Computed values

formula	case	theory	remark	quadrupole coupling C_Q of ¹⁷O [MHz]
non-crystalline InGaZnO₄	O atom (bonded to 3 In and 1 Ga; 3.13 Å from the defect) at interstitial H (charge -1; as H on metal; nearest metals Zn at 1.7 Å, Ga at 1.7 Å, Ga at 3.1 Å, In at 3.4 Å and In at 3.4 Å)	LAK on r²SCAN geometries	such values missed their lab check; a learned potential made the glass; usually not the lowest form at this charge; includes a lasting rearrangement of the glass; the sign means little, as η is near 1	-3.68